DFT results

Crystal  Space group  Case  Theory  Remark  Result
Na$_{2}$LaSbTe$_{2}$S$_{2}$  P2/m  -  PBEsol  doubtful: the cell and its end members may not have kept one structure  mixing energy relative to Na$_{2}$LaSbTe$_{4}$ and Na$_{2}$LaSbS$_{4}$ in the P2/m structure 22.84 meV per atom
MgZn$_{4}$  C2/m  Ga$_{\mathrm{Zn}}$ (site 1 of 2), 1 in 24  HSE06  doubtful  DOS within ~0.4 eV of E$_{F}$ 0.270 states/eV per atom